Task: estimate the GFN1-xTB (tight binding) result for 4H-silicon carbide (started as P63mc (form 1)).
Answer: ΔE relative to P3m1 4.21 meV atom⁻¹